HfTa2Mo (P4/mmm), on the lattice of TiTa2Mo by N12 → electronic density of states near the Fermi level (within about 0.2 eV) 1.228 states/eV per atom, ⟨v<sub>F</sub>⟩ 4.456 10⁵ m/s
NbTaAsP (Pmm2, no. 25) by SCAN → electronic density of states near the Fermi level (within about 0.2 eV) 0.093 states/eV per atom